Calculated properties

crystal, space group, functional, remark, energy relative to the R3m structure [meV/atom]
MgTe (magnesium telluride), F-43m, PET-MAD-S 1.6+D3(BJ) (machine-learned potential), -, -0.20
AlTe (aluminum monotelluride), R-3m, HSE06+D3(BJ), doubtful: it includes the strain energy of another functional's geometry, 2.66
chalcopyrite Ga0.5Al0.5P, -, PBEsol, -, 0.35
InSe, I4/mmm, HSE06+D3(BJ), doubtful: it includes the strain energy of another functional's geometry, 14.19